Calculated properties

MnO2 (#205), spin-unpolarized by PBE (remark: doubtful) => density of states within about 0.4 eV of the Fermi energy 1.132 states/eV per atom